Simulation summary

At the EAM (force field) level, hexagonal Co1 Cu1 (P-6m2) shows a GH of 60.97 GPa, an isotropic Young's modulus in the Voigt–Reuss–Hill (VRH) scheme of 159.9 GPa, a c11 of 236.2 GPa, a c12 of 120.5 GPa, a c13 of 71.92 GPa and a c33 of 267.9 GPa. At the DFT-LDA level, wurtzite zinc selenide (P63mc) shows a calculated direct band gap of 1.288 eV. Measurements on it find a band gap of 2.8 eV (wurtzite, 0 K, direct).